Computed values

compound	space group	method	remark	formation energy [eV per atom]	measured
tetragonal TaIrCo₆	P4/mmm	SOGGA	-	-0.06	-
rhombohedral KNa₂P	R3m	DFT-r2SCAN	-	-0.39	-
tetragonal CaLaMg	I4mm	RPA@r2SCAN	doubtful: it includes the strain energy of another functional's geometry	-0.02	-
monoclinic BePb₂SnTe₄	P2/m	DFT-r2SCAN	-	-0.20	-
B2 MgLa	Pm-3m	MS-B86bl	-	-0.12	formation enthalpy = -5.7 kcal/mol (298 K)
rhombohedral MnRuPtGa	R3m	DFT-r2SCAN	-	-0.52	-
trigonal Ba₂CaTe₃	P3̄m1	OFR2	-	-1.88	-
monoclinic BiInO₃	P2/m	DFT-HSE06	doubtful: it includes the strain energy of another functional's geometry	-1.08	-
triclinic HgGaCl₄	P1̄	SCAN+rVV10	doubtful: it includes the strain energy of another functional's geometry	-1.13	-
rhombohedral AuSn₂Bi	R3̄m	BLYP	-	0.11	-
tetragonal Tl₂CuCl₂Br₂	I4/mmm	MACE-MPA-0 (machine-learned potential)	-	-0.83	-
BaSrCuAsO	Cm	DFT-r2SCAN	-	-1.60	-
trigonal Sc₂Se	P3̄m1	rev-vdW-DF2	-	-1.02	-
CoAuCu2In8	I4/mmm	DFT-HSE06	-	-0.04	-
Hf4SnSSe9	Cm	optB88-vdW	doubtful: it includes the strain energy of another functional's geometry	-1.21	-
MgIn2ZrN4	Pmm2	DFT (LDA)	doubtful: it includes the strain energy of another functional's geometry	-0.97	-
In7P3As3Sb	Imm2	DFT-r2SCAN	-	-0.34	-
BaPbAu2As2	P-3m1	PET-OMat-S (machine-learned potential)	-	-0.50	-
orthorhombic LiAlTi₂O₆	Pmm2	DFT-r2SCAN	-	-2.95	-
trigonal SnGe₂O₆	P3̄1m	MACE-MPA-0 (machine-learned potential)	-	-1.78	-
tetragonal In₂Ga₂AsSb₃	P4mm	DFT-r2SCAN	-	0.04	-
tetragonal Au₂CuZn	P4/mmm	RPA@r2SCAN	-	-0.18	-
rhombohedral Ag₆SbPS₆	R3	MACE-MPA-0 (machine-learned potential)	-	-0.12	-
rhombohedral KInC₂O₆	R3̄	DFT-PBEsol	-	-1.68	-